Calculated properties

crystal & symmetry & method & bulk modulus B [GPa] \\
\hline
YHfSn & P4/nmm & DFT (r2SCAN) & 82 \\